DFT results

Al2FeLi3O6 (space group C2/m, No. 12) / HSE06 hybrid DFT / birefringence at 193 nm from the HSE06 band structure 0.233 / n(193 nm, HSE06) 2.10
calcite-type FeBO3 / HSE06 hybrid DFT / birefringence at 193 nm from the HSE06 band structure 0.093 / n(193 nm, HSE06) 1.63
dolomite-type MnSnB2O6 / HSE06 hybrid DFT / birefringence at 193 nm from the HSE06 band structure 0.163 / n(193 nm, HSE06) 1.99
Ag3SmSe3 (space group R-3, No. 148) / HSE06 hybrid DFT / birefringence at 193 nm from the HSE06 band structure 0.147 / n(193 nm, HSE06) 2.06
n = 2 Ruddlesden–Popper Ti2Sr3O7 / HSE06 hybrid DFT / birefringence at 193 nm from the HSE06 band structure 0.186 / n(193 nm, HSE06) 2.19